Computed values

## CCCH2CH2CH(C)O adsorbed on Ir(100)
RPBE//rev-vdW-DF2 results
remark: the same calculation in rev-vdW-DF2 missed its lab check
E$_{f}$ [CH$_{4}$(g)/H$_{2}$O(g)/H$_{2}$(g) reference]: 7.76 eV

## H interstitial near the interface of SiO$_{2}$ on the (0001) and (000-1) faces of 4H-SiC, model 3, 2.4 Å into the amorphous SiO2 from interface 2, the C face, (000-1), of 4H-SiC against SiO2, bonded to 1 O at charge +1, bonded to 1 O at charge -1, Fermi level at the VBM of 4H-SiC, against H2 molecules
HISS results
remark: one site in one model; includes a wider rearrangement of the stack; its rebonding leaves an atom further out short of a bond; involves a charge that breaks a bond of the interface's own; the H stays a proton, with its electrons on the stack's own atoms; not checked against measurements
E$_{form}$(q = 0): 0.09 eV
E$_{form}$(q = -1): 2.45 eV

## NH$_{2}$NH on the (110) surface of molybdenum precovered with 6.2 iodine atoms per nm², 1.12 nm² cell
rev-vdW-DF2 results
remark: this method missed its lab check on clean surfaces
ΔE$_{form}$ (ref. NH$_{3}$(g) and H$_{2}$(g)): 0.38 eV
adsorption energy difference from the bare surface (positive if weaker): 0.76 eV

## Rh(CO) adsorbate on Rh(100)
RPBE//rev-vdW-DF2 results
remark: the same calculation in rev-vdW-DF2 missed its lab check
ΔE$_{f}$ [Rh(s), CH$_{4}$(g), H$_{2}$O(g), H$_{2}$(g) reference]: 1.91 eV

## interstitial hydrogen near the interface between SiO$_{2}$ and Si(001), 0.4 Å into the amorphous SiO2 from interface 1, bonded to 1 O at charge +1, bonded to 1 Si at charge -1, Fermi level at the VBM of Si, against H2 molecules
HSE06 results
remark: one site in one model; not checked against measurements
E$_{form}$(q = +1): 0.57 eV
E$_{form}$(q = -1): 2.24 eV